TaNi3 (Pmmn), (100) surface, 4.3 Å film
functional: GGA-PBE
γ_surf: 2.18 J/m^2

orthorhombic ScNbSi2(010) slab (Pmn21), thickness t = 13.9 Å
functional: DFT-LDA
remark: doubtful: it includes the strain energy of another functional's geometry
γ_surf: 2.03 J/m^2

trigonal Al2NP(11-20) slab (P3m1), thickness t = 7.0 Å
functional: DFT-LDA
remark: doubtful: it includes the strain energy of another functional's geometry
γ_surf: 0.66 J/m^2

B2 CoAl (Pm-3m), (110) surface, 6.0 Å film
functional: GGA-PBE
γ_surf: 2.18 J/m^2

rhombohedral TaGe2Sb(11-20) slab (R3m), thickness t = 7.3 Å
functional: GGA-PBEsol
γ_surf: 0.78 J/m^2

tetragonal BaSrBi(100) slab (I4/mmm), thickness t = 10.2 Å
functional: GGA-PBEsol
γ_surf: 0.38 J/m^2

B20 MnSi(001) slab (P213), thickness t = 6.8 Å
functional: PET-OMat-S (machine-learned potential)
γ_surf: 2.06 J/m^2

tetragonal IrO2(110) slab (P42/mnm), thickness t = 9.5 Å
functional: GGA-PBE
γ_surf: 1.62 J/m^2

cubic ZrN(001) slab, thickness t = 6.9 Å
functional: GGA-PBE
γ_surf: 1.36 J/m^2

Rh(311) slab, thickness t = 11.4 Å
functional: BLYP
γ_surf: 1.86 J/m^2

low quartz (SiO2), (0001) surface, thickness t = 7.4 Å
functional: rigid-ion Morse (force field)
γ_surf: 2.56 J/m^2
experimental value: SiO2 (quartz, P3121): mean surface energy 0.78 J/m² (powder)

monoclinic GeSiN2O(010) slab (Cc), thickness t = 11.3 Å
functional: GGA-PBEsol
γ_surf: 1.90 J/m^2

rock-salt YBi (Fm-3m), (110) surface, 8.8 Å film
functional: WC
remark: doubtful: it includes the strain energy of another functional's geometry
γ_surf: 1.03 J/m^2

InGaSb2 (Cm), (010) surface, 11.6 Å film
functional: GGA-PBE
γ_surf: 0.23 J/m^2

orthorhombic ordered Hf0.5Ti0.5Si(100) slab (Pmn21), thickness t = 3.7 Å
functional: r²SCAN
remark: doubtful: it includes the strain energy of another functional's geometry
γ_surf: 2.03 J/m^2

HfTe2 (Fd-3m), (001) surface, 14.1 Å film
functional: r²SCAN
γ_surf: 0.40 J/m^2

cubic Cr3Si(110) slab (Fm-3m), thickness t = 6.0 Å
functional: GGA-PBE
remark: doubtful: it includes the strain energy of another functional's geometry
γ_surf: 2.40 J/m^2

GaAs(110) slab, thickness t = 16.3 Å
functional: GGA-PBE
γ_surf: 0.56 J/m^2
experimental value: surface energy 0.86 J/m² (zinc-blende, (110) face)

rock-salt SnAs(110) slab (Fm-3m), thickness t = 8.1 Å
functional: GGA-PBE
remark: doubtful: it includes the strain energy of another functional's geometry
γ_surf: 0.36 J/m^2

hcp Ni(0001) slab, thickness t = 22.1 Å
functional: DFT-LDA
remark: doubtful: it includes the strain energy of another functional's geometry
γ_surf: 2.42 J/m^2
experimental value: Ni (Fm-3m): mean surface energy 2.28 J/m² (solid-vapor surface)

trigonal TaNb2C3(10-10) slab (P-3m1), thickness t = 5.5 Å
functional: PET-MAD-S 1.6 (machine-learned potential)
γ_surf: 3.47 J/m^2

tetragonal MnNi4(110) slab (I4/mmm), thickness t = 5.1 Å
functional: MEAM (force field)
γ_surf: 1.86 J/m^2

Co (Fm-3m), (110) surface, 20.0 Å film
functional: CHGNet 0.3.0 (machine-learned potential)
γ_surf: 1.70 J/m^2
experimental value: Co (Fm-3m): mean surface energy 2.282 J/m² (high temperature, near melting point)

tetragonal In3AsSb2(100) slab (I-4m2), thickness t = 4.5 Å
functional: DFT-LDA
remark: doubtful: it includes the strain energy of another functional's geometry
γ_surf: 0.48 J/m^2